Within optB88-vdW//rev-vdW-DF2, the reaction Al(N(CH3)2)2* + IrF6* → Al(N(CH3)2)2F* + IrF5* on Al/Ir-terminated IrAl(110) (remark: this method puts whole depositions too far uphill; the surface itself rearranges) is found to have a reaction energy (each species adsorbed separately) of -2.92 eV. Al(CH3CH(CH3)O)I* decomposition to AlI* and CH3CH(CH3)O* on the Al termination of Al3Ti(110) was studied in r²SCAN+rVV10//rev-vdW-DF2 (remark: this method puts whole depositions too far uphill), where its reaction energy (each species adsorbed separately) equals 0.55 eV. The reaction NH2* + EtOH → OEt* + NH3 (EtOH = ethanol) on AlN(0001), with NH2 on three in four of the top Al atoms and NH3 on the rest (1.00 nm² cell) was studied in rev-vdW-DF2//r²SCAN+rVV10 (remark: not checked against measurements; the polar slab has an unscreened field), where its reaction energy (from the separated reactants to the separated products) equals -0.56 eV. Within HSE06-D3(BJ)//r²SCAN+rVV10, the reaction O-H* + Ru(EtCp)2 → O-Ru(EtCp)* + EtCpH (Ru(EtCp)2 = bis(ethylcyclopentadienyl)ruthenium) at a full inhibitor layer of trimethoxy(propyl)silane (bound by Si(nPr)(OMe)3 + H* → SiC5H13O2* + CH4O; 1.6 per nm²) on OH-terminated amorphous Ta2O5 (4.7 OH nm⁻²) (supercell area of 1.27 nm²) (remark: not checked against measurements; one patch of a glass that a learned potential made; the separated products may be too high; the slab has a lower form) is found to have a reaction energy (from the separated reactants to the separated products) of 1.67 eV. Within optB88-vdW//r²SCAN+rVV10, the reaction [C5H7O2]* + MoO2Cl2 → Cl* + [C5H7O2]MoO2Cl at a full inhibitor layer of acetylacetone (enol) (bound by Hacac + NH2* → C5H7O2* + NH3; 3.4 per nm²) on non-crystalline Si3N4 with 4.3 surface NH2 and 4.3 surface NH per square nanometer (supercell area of 1.16 nm²) (remark: not checked against measurements; its edge-sharing tetrahedra may be unusually reactive; one patch of a glass that a learned potential made; the slab has a lower form) is found to have a reaction energy (from the separated reactants to the adsorbed products) of -0.02 eV and a reaction energy (from the separated reactants to the separated products) of 0.17 eV. The reaction Al-O + CH3OH → Al-OCH3 + H-O of one molecule with one Al-O bond in amorphous Al2O3 (lowest found in a search over such bonds) was studied in rev-vdW-DF2 on r²SCAN+rVV10 geometries (remark: the same calculation in r2SCAN+rVV10 missed its lab check on reaction energies; a learned potential made the glass; the search is unsure in glasses with a metal; the attacked bond doesn't fully break), where its reaction energy (from the free gas and the empty glass, negative if favourable) equals 0.42 eV. Within r²SCAN+rVV10, the reaction HfCp(NMe2)3 → C11H22HfN3* + H* (by C-H scission; HfCp(NMe2)3 = (cyclopentadienyl)tris(dimethylamido)hafnium) at a full inhibitor layer of butanethiol (bound by BuSH → C4H9S* + ½ H2; 5.7 per nm²), less one molecule per cell, on clean Ru(0001) (supercell area of 1.57 nm²) (remark: not checked against measurements; a product has no bond to the surface, and might desorb) is found to have a reaction energy (from the separated reactants to the adsorbed products) of 0.36 eV. dissociation of adsorbed SiH2I2 into SiH2I* and I* on Si-terminated TaSi2(10-12) was studied in RPBE//rev-vdW-DF2 (remark: not checked against measurements; the surface itself rearranges), where its reaction energy (each species adsorbed separately) equals -0.80 eV.